PBEsol, at the ground state's structure gives SrAl2S4 (Cccm) an estimated depth of Ce³⁺'s 5d level below the conduction band of 1.84 eV.

PBEsol, at the ground state's structure predicts that SrCaSi2N4 (I-4) has an estimated depth of Ce³⁺'s 5d level below the conduction band of 1.52 eV.